Calculated properties

formula	space group	system	functional	remark	result
La-Y-Co compound LaYCo	Immm	at 8 GPa	DFT-LDA	doubtful: the average over energy may be far from the value at the Fermi level itself, and can even change the other way	N(E) within ~0.2 eV of EF 0.922 states/eV per atom
Cd3Sn2SeTe4	I4mm	on the lattice of Pb3Sn2SeTe4	r2SCAN meta-GGA	doubtful: a control may not isolate what it is meant to, or may not be quite as described	N(E) within ~0.2 eV of EF 0.155 states/eV per atom
TiW	Imma	on the lattice of TiV	LAK	-	N(E) within ~0.2 eV of EF 1.020 states/eV per atom; average Fermi velocity 3.563 10⁵ m/s
CsAgF5	C2/m	-	r²SCAN+D3(BJ)	-	N(E) within ~0.2 eV of EF 0.074 states/eV per atom
Mo-Ni compound MoNi5	Cmmm	at 4 GPa	r²SCAN+SOC	-	N(E) within ~0.2 eV of EF 0.861 states/eV per atom
SrCuP (strontium copper phosphide)	P63/mmc	on the lattice of BaCuP	r2SCAN meta-GGA	-	N(E) within ~0.2 eV of EF 0.125 states/eV per atom
Cu2Ga2S3Se	R3m	-	vdW-DF3-opt2	-	N(E) within ~0.2 eV of EF 0.578 states/eV per atom
Hf-Zr-Au compound HfZr2Au	P4/mmm	-	WC+SOC	-	N(E) within ~0.2 eV of EF 0.793 states/eV per atom; average Fermi velocity 2.503 10⁵ m/s
Hf-Ru-Al compound Hf2RuAl3	R-3m	-	rev-vdW-DF2	-	N(E) within ~0.2 eV of EF 0.803 states/eV per atom
1T-PtSe2	P-3m1	+0.5% uniaxial strain along [11-20]	MS1	-	N(E) within ~0.2 eV of EF 0.134 states/eV per atom
Hf-Cr-Mn compound Hf2Cr3Mn	R-3m	+1.2% uniaxial strain along [11-20]	r2SCAN meta-GGA	-	N(E) within ~0.2 eV of EF 0.577 states/eV per atom; E(ε) − E(0) 1.332 meV atom⁻¹; stress along the uniaxial loading direction (positive for tension) 2.498 GPa
B2 ScZn	Pm-3m	-	r2SCAN meta-GGA	-	N(E) within ~0.2 eV of EF 0.762 states/eV per atom; average Fermi velocity 4.210 10⁵ m/s
Ta-Rh-Ru compound Ta2RhRu	P4/mmm	on the lattice of Ta2RhCo	DFT (PBEsol)	-	N(E) within ~0.2 eV of EF 0.890 states/eV per atom; average Fermi velocity 4.525 10⁵ m/s; directionally averaged bare plasma frequency 7.163 eV; bare in-plane plasma frequency ωp,ab 7.635 eV; c-axis Drude plasma frequency 6.112 eV; ρ × λ (directional average) 5.813 10⁻¹⁶ Ω m²
HfCoNiSi3	R3m	-	HSE06 hybrid DFT	-	N(E) within ~0.2 eV of EF 0.257 states/eV per atom
Ti-Nb compound TiNb5	Cmmm	at 2.5 GPa	DFT (PBEsol)	-	N(E) within ~0.2 eV of EF 1.528 states/eV per atom
Zr2CO	R3m	-	DFT-LDA	-	N(E) within ~0.2 eV of EF 0.167 states/eV per atom; average Fermi velocity 4.352 10⁵ m/s